Calculated properties

We ran BEEF-vdW on YFe₄Sn₆ (001) (I4̄2m, no. 121) (thickness t = 4.7 Å) and found that its density of states within about 0.2 eV of the Fermi energy is 0.900 states/eV per atom, its spin polarization near EF is -12.52 % and its maximum local spin moment is 2.681 Bohr magnetons. We ran MGGAC on Ba₂Ta₂O₇ (110) (C2/m, no. 12) (thickness t = 12.4 Å) and found that its E_vac − E_VBM is 6.50 eV. When AuAg₄Al (100) (Cmmm, no. 65) (thickness t = 7.8 Å) is calculated with HSE06, the density of states within about 0.2 eV of the Fermi energy is 0.302 states/eV per atom. We ran PBEsol on Pb₃SnSSe₃ (010) (Cm, no. 8) (thickness t = 6.4 Å) and found that its surface energy σ is 0.49 J/m^2. We ran MS-PBEl on MgRh₂Zn₂ (P4/mbm, no. 127) (remark: doubtful: it includes the strain energy of another functional's geometry) and found that its enthalpy of formation is -0.37 eV atom⁻¹. We ran rev-vdW-DF2 on Sc2Pt8As (P4/mmm) and found that its density of states within about 0.4 eV of the Fermi energy is 0.421 states/eV per atom. When orthorhombic Ti₃Sn (010) (thickness t = 10.4 Å) is calculated with PBEsol, the density of states within about 0.2 eV of the Fermi energy is 1.374 states/eV per atom. When copper replacing palladium (Cu_Pd) in HfCoPdIn (F4̄3m, no. 216) (1 out of 8) is calculated with PBEsol+DMFT, the highest long-lived on-site d-electron moment in the paramagnetic (PM) phase is 0.844 Bohr magnetons and the largest instantaneous d-electron local moment is 1.557 Bohr magnetons.